DFT results

[DFT-LDA] RhCu [P-6m2], (11-20) surface, 8.0 Å film: WF = 4.8 eV
[GGA-PBEsol] rhombohedral Ga3Al2NP4(11-20) surface [R3m], film thickness 5.6 Å: electron affinity = 4.9 eV